Computed values

compound; system; functional; remark; segregation energy relative to a substitutional site in bulk Cu (negative = favorable segregation) [eV]
Pd at the fcc Cu Σ9 (114)[1-10] symmetric tilt GB; solute on the Cu site 3.2 Å away from the interface plane, boundary area of 1.08 nm² per solute atom; DFT-r2SCAN; this method missed its lab check; 0.04